Calculated properties

LAK on r2SCAN geometries run on amorphous In-Ga-Zn-O (In:Ga:Zn = 10:1:1), O atom (bonded to 4 In at 2.12 to 2.27 Å) (the higher in coupling of 2 such), sample 7, generated by quenching, no defect introduced (remark: such values missed their lab check; a learned potential made the glass) finished: ¹⁷O QCC (C_Q) = -1.93 MHz
rev-vdW-DF2 run on α-cristobalite SiO2(101) with a single-silanol density of 4.9 nm⁻², band of the O-H stretch of weakly hydrogen-bonded OH bonded to Si (the higher in wavenumber of 2 such; 3 modes per cell) at the reacting site before the step O-H* + MoCl5 → O-MoCl4* + HCl, 1.6 nm² surface cell (remark: not checked against measurements) finished: IR intensity per cell with the field normal to the surface = 8.3 km/mol